Calculated properties

Within r2SCAN+rVV10, MgO(100) (Fm-3m) with a TbHg(110) (Pm-3m) overlayer, coincidence cell 2 (remark: this method failed a lab check: work of separation) is found to have a W_sep of 0.874 J/m^2. Within r2SCAN+rVV10, rock-salt ThC [Fm-3m] is found to have a shear modulus of elasticity of 79 GPa and an elastic modulus of 199 GPa. Within r2SCAN with HSE06 band edges, the interface between V and In2AsP(001) (remark: this method failed a lab check: a barrier's change between two contacts on one III–V crystal; this method failed a lab check: a barrier's change between two nitrides or other such compounds on Si or Ge) is found to have an E_c − E_F at the interface of 0.150 eV and an E_F − E_v at the interface of 0.601 eV. Within HSE06 with spin–orbit coupling, the InAs/Al0.875In0.125Sb heterojunction, pseudomorphic on Al0.875In0.125Sb(001) is found to have a conduction-band offset (second layer minus the first layer) of 1.52 eV, a valence-band offset (first layer minus the second layer) of -0.129 eV, a calculated E_g(first layer) of 0.100 eV and a calculated E_g(second layer) of 1.49 eV. Within r2SCAN+rVV10 with HSE06 band edges, Mg2Sn(110) (Fm-3m) with a BeO(11-20) (P63mc) overlayer is found to have a valence-band offset (film minus the substrate) of -5.81 eV and a conduction-band offset (film minus the substrate) of 3.74 eV. Within r2SCAN+rVV10 with HSE06 band edges, ThIr5(0001) (P6/mmm) on Si(100) (Fd-3m) (remark: this method failed a lab check: a barrier's change between two metals on one substrate) is found to have an E_c − E_F at the interface of 0.650 eV and an E_F − E_v at the interface of 0.465 eV. WC-type ReC was studied in r2SCAN, where its V/N equals 10 Å^3/atom. Within r2SCAN, Ta2Nb10SnC4P7 [P-6m2] is found to have a V/N of 15 Å^3/atom. Within r2SCAN, a (01-16) slab of V4N [P3121] is found to have a work function of 4.3 eV. Within r2SCAN+rVV10, I41/amd TiO2(112) on P-43m Cu3NbSe4(110) is found to have a W_sep of 0.454 J/m^2, a shortest nearest-neighbor distance across the interface of 1.90 Å and an interface dipole barrier of 0.480 eV. Ti3NbC3H [R3m] was studied in r2SCAN, where its energy released on reaction with solid magnesium equals 0.00 eV per Mg atom and its relative mass increase Δm/m_0 for the first Mg uptake step equals 0.0 %. Within r2SCAN+rVV10 with HSE06 band edges, P63/mmc Ru(10-10) on Fm-3m BaO(100) (remark: this method failed a lab check: a barrier's change between two metals on one substrate) is found to have an E_c − E_F at the interface of 0.565 eV and an E_F − E_v at the interface of 2.66 eV. Within r2SCAN with HSE06 band edges, the interface between HfSi2 and InGaAs2(001) (remark: this method failed a lab check: a barrier's change between two contacts on one III–V crystal; this method failed a lab check: a barrier's change between two nitrides or other such compounds on Si or Ge) is found to have an E_c − E_F at the interface of -0.153 eV and an E_F − E_v at the interface of 0.672 eV. Within HSE06 with spin–orbit coupling, Si0.5Ge0.5/Si0.65625Ge0.34375 on Si0.5Ge0.5(001) is found to have a conduction-band offset (second layer minus the first layer) of -0.145 eV, a valence-band offset (first layer minus the second layer) of 0.0924 eV, a calculated E_g(first layer) of 0.968 eV and a calculated E_g(second layer) of 0.916 eV. Within r2SCAN+rVV10, CuI(110) (F-43m) with a Ti(10-11) (P63/mmc) overlayer (remark: this method failed a lab check: work of separation) is found to have a W_sep of 1.93 J/m^2. Within r2SCAN, TlInO2(OH)2 [Pm] is found to have a theoretical density of 7.51 g/cm^3, a ΔE vs. competing phases of 13 meV atom⁻¹ and an E_coh of 3.79 eV atom⁻¹. the interface between Er3Si5 and AlSb(001) was studied in r2SCAN, where its interface energy per unit area equals 0.297 J/m^2. Sc2NbMoC3H [R3m] was studied in r2SCAN, where its theoretical density equals 5.73 g/cm^3, its ΔE vs. competing phases equals -9 meV atom⁻¹, its E_coh equals 6.32 eV atom⁻¹ and its N(E_F) equals 0.16 per eV per atom. Pnnm OsSb2(010) on Pna21 ZnSiN2(100) was studied in r2SCAN+rVV10 with HSE06 band edges, where its valence-band offset (film minus the substrate) equals 1.88 eV and its conduction-band offset (film minus the substrate) equals -2.11 eV. Within r2SCAN+rVV10 with HSE06 band edges, Te2O5(10-1) (P21) with an Al2O3(0001) (R-3c) overlayer is found to have a valence-band offset (film minus the substrate) of 0.253 eV and a conduction-band offset (film minus the substrate) of 5.11 eV. Within r2SCAN, a (001) slab of NbW9 [P-1] is found to have a surface energy σ of 3.8 J/m^2. P4/nmm LaOF(100) on Fm-3m ThO2(110), fit 2 was studied in r2SCAN+rVV10, where its W_sep equals 2.66 J/m^2, its shortest nearest-neighbor distance across the interface equals 2.36 Å and its interface dipole barrier equals -0.147 eV. Within r2SCAN, LaRu on amorphous HfO2 (remark: a learned potential made the glass) is found to have a work function of the separated electrode of 2.73 eV and a work of adhesion W_ad for rigid separation of 2.35 J/m^2. the GaN/Ga0.875In0.125N heterojunction, pseudomorphic on GaN(0001) was studied in HSE06 with spin–orbit coupling, where its conduction-band offset (second layer minus the first layer) equals -0.339 eV, its calculated E_g(first layer) equals 3.22 eV and its calculated E_g(second layer) equals 2.75 eV.